Computed values

tripotassium hydrogen diselenate (C2/c, monoclinic); r2SCAN; number of electrons in occupied 3p states per K atom 6.0; centre of gravity of the occupied K 3p states with respect to the top of the valence band -10.72 eV; number of electrons in occupied 1s states per H atom 0.4; centre of gravity of the occupied H 1s states with respect to the top of the valence band -6.82 eV; number of electrons in occupied 4p states per Se atom 1.4; centre of gravity of the occupied Se 4p states with respect to the top of the valence band -4.87 eV
Li4Ca3Sn2N6 (C2/m); r2SCAN; number of electrons in occupied 5s states per Sn atom 1.0; centre of gravity of the occupied Sn 5s states with respect to the top of the valence band -8.20 eV; number of electrons in occupied 5p states per Sn atom 1.3; centre of gravity of the occupied Sn 5p states with respect to the top of the valence band -3.08 eV; number of electrons in occupied 2p states per N atom 4.6; centre of gravity of the occupied N 2p states with respect to the top of the valence band -1.64 eV